| Crystal | Space group | Method | ΔE_f [eV/atom] | observed |
|---|---|---|---|---|
| FeB-type hafnium monosilicide | Pnma, orthorhombic | DFT-r2SCAN | -0.9 | formation enthalpy = -34 kcal/mol (298 K, listed as formation energy) |
| Cs2ZnSn3Se8 | P212121 | rev-vdW-DF2 | -0.7 | - |
| orthorhombic osmium diboride | Pmmn, orthorhombic | r2SCAN0 | -0.3 | - |
| orthorhombic chromium monoboride | - | rev-vdW-DF2 | -0.5 | formation enthalpy = -75.3 kJ/mol (298.15 K) |
| Ni2Si (dinickel silicide) | Pnma, orthorhombic | PBE+D3 | -0.6 | formation enthalpy = -132 kJ/mol (anti-PbCl2 type, low-temperature form, 298 K) |
| HgF2 | Fm-3m | LAK | -1.7 | formation enthalpy = -405 kJ/mol (298 K) |
| OsAl2 | I4/mmm, tetragonal | r2SCAN+rVV10 | -0.6 | - |
| cubic perovskite cesium tin chloride | - | DFT-HSE06 | -1.5 | - |